NaO$_{4}$RhZr (Imma, No. 74), N dopant on an O site, Wyckoff position 8h (0, 0.05, 0.25), at the chemical potential limit most favourable to the defect; r2SCAN with HSE06 band edges; defect formation energy ΔH$_{D}$,q (q = +1, E$_{F}$ = E$_{V}$): 1.81 eV; defect formation energy ΔH$_{D}$,q (q = 0, E$_{F}$ = E$_{V}$): 2.65 eV; defect formation energy ΔH$_{D}$,q (q = -1, E$_{F}$ = E$_{V}$): 4.45 eV
Al$_{2}$MnO$_{4}$ spinel, (1 0 0) face, a half layer of Mn termination above 2 O, from the bulk band edges; hybrid DFT (HSE06); conduction band minimum below the vacuum level: 1.35 eV
Ca$_{2.667}$Sr$_{0.333}$SiO (Pnma, No. 62), substitutionally disordered alloy; r2SCAN+rVV10 (remark: The cell didn't keep the structure that is given, since the atoms of one kind of site moved 0.18 Å together, so its values are those of a distorted form); volume per atom: 21.1 Å³/atom
Al$_{12}$W (Im$\bar{3}$, No. 204), (2 1 1) face, a half layer of Al termination above Al; DFT (r2SCAN); vacuum work function: 4.23 eV